Computed values

formula & space group & case & expt. & functional & remark & result \\
\hline
Sn$_4$MgZnO$_6$ & Pm & - & - & AK13 & - & onset of strong absorption (10 per μm) 2.570 eV; reflectance at 589 nm 18.27 %; refractive index at 589 nm 2.493; extinction coefficient at 589 nm 0.012; refractive index at 193 nm 1.706; extinction coefficient at 193 nm 0.888 \\
Sr5Ga9 & R-3m & Y substituting for Sr (16-fold site), 1 in 10 & - & PBEsol & - & substitution energy -0.34 eV \\
SrMg$_2$Ag$_2$Sn$_2$ & R-3m & (10-10)-oriented surface, 4.1 Å thick film & - & r2SCAN+D3(BJ) & doubtful: it includes the strain energy of another functional's geometry & surface energy 0.99 J/m² \\
Ti$_4$Si$_2$CN & P-3m1 & Ge substitutional on Si (GeSi), 1-in-8 replacement & - & LDA & doubtful: it includes the strain energy of another functional's geometry & substitution energy 0.03 eV \\
Ti$_4$VC$_2$N$_3$ & R3m & Pb substitutional on Ti ($\mathrm{Pb_{Ti}}$) (site 1 of 4), 1-in-16 replacement & - & SCAN+rVV10 & - & density of states within about 0.4 eV of the Fermi level 0.390 states/eV per atom \\
URh2Si2 & Fmmm & - & URh2Si2 (ThCr2Si2 type, I4/mmm): ordered moment = 1.95 μB (for U) & HSE06 & - & density of states within about 0.4 eV of the Fermi level 0.327 states/eV per atom; largest spin moment on one atom 2.080 μB \\
La$_6$IrTe$_2$ & P31m & neutral La self-interstitial ($\mathrm{La_{i}}$), supercell size: 27 atoms & - & r2SCAN+D3(BJ) & - & density of states within about 0.4 eV of the Fermi level 0.900 states/eV per atom \\
WMo$_3$P$_6$As$_2$ & Cm & - & - & GAM & - & calculated band gap 0.00 eV \\
Mg$_4$MnSTe$_4$ & I-4 & (100)-oriented surface, 9.8 Å thick film & - & PBEsol & - & largest spin moment on one atom 4.188 μB \\
Ba$_3$Al$_2$Sn$_2$ & - & film, in (100) orientation,, t ≈ 11 Å, outermost Al atoms replaced with Cd & - & r²SCAN & - & work function 3.11 eV \\
Sc$_4$SnC$_2$Se & P-6m2 & (11-20)-oriented surface, 5.1 Å thick film & - & HSE06 & - & calculated smallest direct gap 0.571 eV \\
CaTa$_2$O$_6$ & C2/m & (010)-oriented surface, 7.6 Å thick film & - & r²SCAN & - & ionization energy 6.77 eV \\